Simulation summary

[r2SCAN+rVV10] Rb2Ba6Sb5HO in I4/mcm: in-plane (ab) electron effective mass = 1.2 m_e, electron effective mass along c = 7.0 m_e